MgZn5Se6 in Cm | r2SCAN meta-GGA | average nearest-neighbor distance around Mg (CN = 4): 2.538 angstrom | average nearest-neighbor distance around Zn (CN = 4): 2.462 angstrom